Calculated properties

According to r2SCAN+rVV10, C6H7Br4NTi (P21/c) has a ΔE_hull of 131 meV atom⁻¹, an E_coh per atom of 4.53 eV/atom and a density ρ of 2.69 g cm⁻³.